{"formula": "CH3C(CH3)C(CH3)CH3* on mixed Ru/Si-terminated RuSi(110) (CsCl structure)", "xc": "r²SCAN+rVV10//rev-vdW-DF2", "remark": "the same calculation in rev-vdW-DF2 missed its lab check on binding energies", "harmonic-oscillator adsorption free energy at 10 Pa, 200 °C [eV]": 0.57, "harmonic-oscillator adsorption free energy at 10 Pa, 300 °C [eV]": 0.87, "harmonic-oscillator adsorption free energy at 10 Pa, 400 °C [eV]": 1.17}
{"formula": "rutile cell of 8 TiO2 formula units in which 2 Ga and 1 Mo occupy Ti sites", "case": "most stable arrangement identified, unstressed, Imm2 (No. 44), ideal rutile frame with a ≤ b", "xc": "PBEsol", "remark": "the same calculation in r2SCAN+rVV10 missed its lab check; the cell is polar, so this may be a frozen ferroelectric's response; undoped rutile TiO2 comes out much too soft", "a-axis soft-mode frequency [cm⁻¹]": 66, "frequency of the b-polarised soft phonon [cm⁻¹]": 66, "soft TO mode frequency for E ∥ c [cm⁻¹]": 124, "soft-mode fraction of the ionic dielectric constant along a": 0.57, "soft-mode fraction of the ionic dielectric tensor component ε_ion,bb": 0.57, "relative contribution of the soft mode to the lattice dielectric constant along c": 0.42}
{"formula": "4H-CSi", "case": "aluminum dopant on a carbon site (Al_C), 4H structure, defect on C_h with net charge +1 and 2 unpaired electrons", "xc": "PBEsol", "remark": "its small supercell probably lowers the symmetry; from a small supercell, whose images affect the defect strongly; sensitive to a small gap between the defect's levels", "on-site force constant of Al along the softest direction [eV/Å²]": 13.8, "Al self-force constant in the principal direction of intermediate stiffness [eV/Å²]": 14.2, "maximum principal value of the onsite force-constant tensor Φ_ii of the aluminum atom [eV/Å²]": 20.3}
{"formula": "the reaction Ni(acac)2(g) + 5 AlH(CH3)2(g) → NiAl3(s) + 2 AlH2(acac)(g) + 2/7 CH2CCHCCH(g) + 29/14 H2(g) + 60/7 CH3(g)", "case": "acac: acetylacetonate", "xc": "CCSD(T) with measured sublimation enthalpies and rev-vdW-DF2's formation energy of the solid", "reaction enthalpy at 298 K [eV]": 9.56}
{"formula": "α-quartz O2Si", "case": "arsenic–aluminum complex (As_Si–Al_Si), charge -1, spin 1/2, about C1 symmetry, nucleus: O with 1 Si at 1.61 Å and 1 As at 1.85 Å, 1.85 Å from the atom with the most spin", "xc": "HSE06", "remark": "this charge is never the stable one", "¹⁷O HFC principal value A_ii (lowest in magnitude) [MHz]": -101, "¹⁷O A-tensor eigenvalue of intermediate magnitude [MHz]": -101, "oxygen-17 hyperfine interaction tensor eigenvalue farthest from zero [MHz]": -212, "core contribution to the ¹⁷O Fermi contact term [MHz]": 28.9}
{"formula": "yttrium–cadmium neutral-atom pair in isolation", "case": "head-on approach along the lowest potential curve found, at the stated c.m. energy", "xc": "scalar-relativistic PBE0", "remark": "not checked against measurements", "classical turning point at 1000 eV [Å]": 0.687, "classical turning point at 3000 eV [Å]": 0.484}
{"formula": "In-Zn-O in the amorphous phase (In:Zn at. ratio 2:1)", "case": "In atom (bonded to 4 O and 1 H; to 5 O without the defect; 1.89 Å from the defect) at an O vacancy holding one H (charge +1; as H on metal; the missing O was bonded to 2 In and 2 Zn; nearest metals In at 2.1 Å, Zn at 2.2 Å, Zn at 2.6 Å, In at 2.6 Å and Zn at 3.3 Å)", "xc": "HSE06 on r²SCAN geometries", "remark": "such values missed their lab check, which had only other elements; a learned potential made the glass", "C_Q (e²qQ/h) of ¹¹⁵In [MHz]": 280}
{"formula": "O_N substitutional defect at the 180° DW on (21-30) in wz-AlN", "case": "kinked IDB*, kink spacing 2½ cells, migrating by kink motion, charge state +1, one defect per 123 Å² of wall", "xc": "PBEsol on r²SCAN+rVV10 geometries", "remark": "not checked against measurements; uncorrected for its images' field, which can attract the wall", "trapping energy of the defect at the domain wall, positive if attractive [eV]": 0.138, "abs(ΔE) between the two domains [eV]": 0.000}
{"formula": "orthorhombic Hf0.5Zr0.5O2 thin film between (111)-oriented TiN electrodes, with 5.6 additional oxygen atoms per square nanometer", "case": "O atom (bonded to 2 Zr at 2.05 to 2.10 Å and 1 Hf at 2.10 Å; 2.9 Å from the defect's centre; 3.6 Å into the orthorhombic Hf0.5Zr0.5O2 from the electrode's outer plane that the polarization points away from) at an O vacancy (1.3 Å outside the electrode's outer plane that the polarization points away from) in a stack", "xc": "LAK ΔSCF on r²SCAN geometries", "remark": "atoms' shifts narrowly missed their lab check; one small model of the interface; the oxide has a head-to-head domain wall; the oxide's binding energies are probably too high", "O 1s BE (vs. E_F, calibrated to one measured line) [eV]": 531.26}
{"formula": "B-O bond breaking by aqueous H3PO4 etchant in a B(OH)2-OSi(OH)3 cluster model of BSG (borosilicate glass)", "case": "2 additional explicit H₂O, etchant at 1 mol L⁻¹, associative reaction path", "xc": "B3LYP-D4/C-PCM", "remark": "this method missed its lab check", "free energy rise between the two structures that determine the ωB97M-V barrier (25 °C) [kJ/mol]": 46.2}
{"formula": "the reaction SiCH3* → CH3* + Si* on Ni/Si-terminated NiSi(111)", "xc": "harmonic transition-state theory on r²SCAN+rVV10//rev-vdW-DF2", "remark": "the same calculation in rev-vdW-DF2 missed its lab check on barriers", "log10 k_fwd (s⁻¹) at 200 °C": 0.4, "log10 k_fwd (s⁻¹) at 300 °C": 2.5, "log10 k_fwd (s⁻¹) at 400 °C": 3.9, "log10(k_rev/s⁻¹) at 300 °C, per site at unit coverages": -0.4}
{"formula": "gaseous WHF3⁻", "case": "doublet, anion of: trifluorohydridotungsten", "xc": "ωB97M-V//ωB97X-D3(BJ)", "remark": "a ground state's spin is unsure", "electronic energy of the quartet relative to the doublet [eV]": 0.15}
{"formula": "bare Ru(0001) slab", "case": "Si atom (in Cl2Si; bonded to 2 Cl, and to 3 Ru of the surface) of reacted Si2Cl6 (split into ClSi (on Ru), 3 × Cl (on Ru) and Cl2Si (on Ru)), areal coverage of 0.99 per square nanometer", "xc": "r²SCAN ΔSCF on r²SCAN+rVV10 geometries", "remark": "not checked against measurements; other products may be lower", "Si 2p3/2 CLS (reference: Si bonded to 3 Cl and Si in Si2Cl6 gas, adsorbate-free surface WF added) [eV]": -3.54, "initial-state Si 2p3/2 CLS vs Si bonded to 3 Cl and Si in Si2Cl6(g), with the adsorbate-free surface work function Φ added [eV]": -0.76, "final-state contribution to the Si 2p3/2 core-level shift relative to Si bonded to 3 Cl and Si in gas-phase Si2Cl6 after adding the work function of the adsorbate-free surface [eV]": -2.78}
{"formula": "substrate-free ZrO2 film 12 cation layers thick, cut parallel to the (100) plane of the antipolar Pbca crystal", "case": "Miller indices referred to a 10.1 × 5.3 × 5.1 Å cell, clean surface", "xc": "one-shot HSE06 on r²SCAN+rVV10 orbitals and geometries", "remark": "not checked against measurements", "surface energy γ (mean of both faces) [J/m^2]": 1.8, "energy with respect to the bulk monoclinic (P21/c) phase [meV per cation]": 298.4, "energy of the uncleaved crystal above the bulk monoclinic phase (space group P21/c) [meV per cation]": 54.5}
{"formula": "initially bare amorphous Al2O3, after adsorbing 7.2 HF per nm²", "case": "1.11 nm² cell", "xc": "r²SCAN+rVV10", "remark": "a rebuilt layer, which a real surface needn't reach; one patch of a glass that a learned potential made", "mean Bader charge of added F bonded to 1 Al [e]": -0.88, "mean bonded F-Al interatomic distance, added F attached to 1 Al [Å]": 1.666}
{"formula": "a single Mo adatom on Mo(110) under 3% of biaxial compression", "xc": "r²SCAN+rVV10", "remark": "not checked against measurements", "E_d (hopping, easiest direction) [eV]": 0.587}